Calculated properties

When the gas-phase DEA reaction InOI + e⁻ → InO⁻ + I is calculated with B2GP-PLYP-D3(BJ)//ωB97X-D3(BJ) (remark: not checked against measurements), the 0 K thermochemical threshold energy is -0.02 eV.